DFT results

tetragonal Rb3MgH5 (rubidium magnesium hydride) in I4/mcm; r2SCAN; density: 2.48 g/cm³; energy above competing phases: 15 meV/atom; cohesive energy: 2.03 eV/atom
rhombohedral VBr3 (vanadium bromide) in R-3c; r²SCAN+U+rVV10; density: 4.79 g/cm³ [measured: VBr3 (BiI3 type, R-3): density = 4.2 g/cm³ (298 K, pycnometer)]
AlV2BO8 in P212121, no spin; r2SCAN; density: 2.28 g/cm³; cohesive energy: 6.12 eV/atom
SrLa2O4 in Pm; r2SCAN; density: 5.97 g/cm³; cohesive energy: 6.43 eV/atom
Cs2CaScI6 in P63/mmc; r²SCAN+rVV10; density: 4.31 g/cm³; energy above competing phases: 31 meV/atom; cohesive energy: 3.32 eV/atom
monoclinic B2CsO6Ta in Cm; r²SCAN+rVV10; density: 4.94 g/cm³; energy above competing phases: -18 meV/atom; cohesive energy: 6.70 eV/atom
triclinic O8SeTe3 in P-1; r²SCAN+D4; density: 5.55 g/cm³; energy above competing phases: -5 meV/atom
hexagonal CrN2 (chromium nitride) in P63/mmc; PBE; density: 5.59 g/cm³; energy above competing phases: 28 meV/atom; cohesive energy: 5.21 eV/atom
Rb4Fe10O17 in P-1; r2SCAN; density: 4.48 g/cm³; energy above competing phases: 50 meV/atom; cohesive energy: 4.85 eV/atom; states at Fermi level: 0.17 per eV per atom
monoclinic ClPdSe in C2/m; r²SCAN+rVV10; density: 5.32 g/cm³; energy above competing phases: 32 meV/atom; cohesive energy: 3.35 eV/atom
orthorhombic Co2CrCl6 (cobalt chromium chloride) in Pnnm; r²SCAN+U+rVV10; density: 3.43 g/cm³; energy above competing phases: 47 meV/atom
rhombohedral NiMnCr2O6 (nickel manganese chromium oxide) in R3; PBE; density: 5.39 g/cm³; energy above competing phases: 23 meV/atom; cohesive energy: 5.20 eV/atom
orthorhombic Fe3Se4 (iron selenide) in Pmm2; r2SCAN; density: 4.75 g/cm³; cohesive energy: 3.78 eV/atom [measured: Fe3Se4 (monoclinic, pseudo NiAs type, C2/m): density = 6.52 g/cm³ (powder, 293 K, X-ray density from cell, neutron diffraction)]
cubic LiW6Ge (lithium tungsten germanide) in Pm-3; r2SCAN; density: 16.31 g/cm³; energy above competing phases: 329 meV/atom; cohesive energy: 6.40 eV/atom; states at Fermi level: 0.27 per eV per atom
orthorhombic MgPtSi (magnesium platinum silicide) in Imm2; r2SCAN; density: 8.40 g/cm³; cohesive energy: 4.73 eV/atom; states at Fermi level: 0.271 per eV per atom
Cs5PtAu3 in Cmcm; r2SCAN; density: 6.33 g/cm³; energy above competing phases: 75 meV/atom; cohesive energy: 2.38 eV/atom
GdBi2O4F in P2/m; r2SCAN; density: 8.68 g/cm³; energy above competing phases: 11 meV/atom; cohesive energy: 4.94 eV/atom
Nb2IrB2 in Pnnm; PBE; density: 11.00 g/cm³; energy above competing phases: 44 meV/atom; cohesive energy: 7.47 eV/atom; states at Fermi level: 0.46 per eV per atom
monoclinic CeO4P in C2/m; r²SCAN+U; density: 4.89 g/cm³; energy above competing phases: 46 meV/atom [measured: CeO4P (monazite, P21/c): density = 5.226 g/cm³ (from X-ray cell)]
trigonal O8RbScSe2 in P-3; r2SCAN; density: 3.49 g/cm³; energy above competing phases: -30 meV/atom; cohesive energy: 4.37 eV/atom
monoclinic LiMnGaF7 (lithium manganese gallium fluoride) in C2; r²SCAN+U; density: 4.00 g/cm³; energy above competing phases: 25 meV/atom
cubic ErH3; r2SCAN; density: 8.71 g/cm³; energy above competing phases: 94 meV/atom; states at Fermi level: 0.07 per eV per atom [measured: ErH3 (hexagonal, P-3c1): density = 7.63 g/cm³]
cubic AsO3Sb in P213; PBE; density: 3.20 g/cm³; energy above competing phases: 47 meV/atom; cohesive energy: 4.21 eV/atom
monoclinic SeTeV in P21/m; r2SCAN; density: 5.96 g/cm³; energy above competing phases: 65 meV/atom; cohesive energy: 3.84 eV/atom; states at Fermi level: 0.43 per eV per atom
monoclinic HgCH3Cl in P21/m; r²SCAN+D4; density: 4.28 g/cm³; energy above competing phases: 110 meV/atom
LiCoSi2O6 in P1; r²SCAN+U; density: 3.61 g/cm³
tetragonal SrTcGe (strontium technetium germanide) in P4/nmm; r2SCAN; density: 5.70 g/cm³; energy above competing phases: 168 meV/atom; cohesive energy: 4.29 eV/atom; states at Fermi level: 0.48 per eV per atom
tetragonal NaBaAs (sodium barium arsenide) in P4/nmm; r²SCAN+rVV10; density: 4.37 g/cm³; energy above competing phases: 23 meV/atom; cohesive energy: 3.20 eV/atom
tetragonal O4SbSc2Y in P4/mmm; PBE; density: 4.48 g/cm³; energy above competing phases: 250 meV/atom; cohesive energy: 6.27 eV/atom; states at Fermi level: 0.20 per eV per atom
rhombohedral Co2KO8P2 in R-3; r2SCAN; density: 3.45 g/cm³; energy above competing phases: 15 meV/atom; cohesive energy: 5.09 eV/atom
tetragonal BaRh2Si2 (barium rhodium silicide) in I4/mmm; PBE; density: 6.41 g/cm³; energy above competing phases: 19 meV/atom; cohesive energy: 5.35 eV/atom; states at Fermi level: 0.26 per eV per atom
cubic Re-Mn compound ReMn in Fd-3m; r2SCAN; density: 14.26 g/cm³; energy above competing phases: -25 meV/atom; cohesive energy: 5.41 eV/atom; states at Fermi level: 0.34 per eV per atom